- bilayer of a-Al2O3 on top of a-In3GaZn2O8, Al atom (bonded to 5 O at 1.82 to 2.06 Å; 2.3 Å from the defect's centre; 5.5 Å into the amorphous Al2O3 from the other interface) at an O vacancy (charge +2; 4.2 Å into the amorphous Al2O3 from the interface) in a stack: PBEsol ΔSCF on HSE06 geometries (remark: atoms' shifts narrowly missed their lab check; one small model of the interface; includes a wider rearrangement of the stack; an unsure alignment; the frozen core made Al's shifts 12% off in test molecules) defect-induced shift in the Al 2p binding energy of the same atom 0.70 eV, initial-state contribution to the Al 2p core-level shift relative to the same atom without the defect 0.60 eV, final-state (screening) contribution to the Al 2p binding energy shift relative to the same atom in the defect-free structure 0.10 eV
- cubic aluminium arsenide, point defect Te_As, charge +1, atom: Al with 3 As at 2.43 Å and 1 Te at 2.69 Å, 2.7 Å from the defect: HSE06 ΔSCF on r²SCAN geometries (remark: such values missed their lab check, which had only other elements; one k-point can split like atoms by about 0.3 eV) Al 2p BE shift vs. pristine crystal 0.58 eV